β-Ga2O3 [C2/m], Cl on O's site next to Zn on Ga's site, charge +1, spin 1/2, on the Ga site with 4 O at a mean 1.84 Å and the O site with 3 Ga at a mean 1.91 Å, about C1 symmetry | r2SCAN on HSE06 geometries | combined contribution of all chlorine atoms to the net spin magnetisation 0.00 electrons | combined contribution of all gallium atoms to the net spin magnetisation -0.02 electrons | combined contribution of all oxygen atoms to the net spin magnetisation 1.02 electrons | combined contribution of all zinc atoms to the net spin magnetisation 0.00 electrons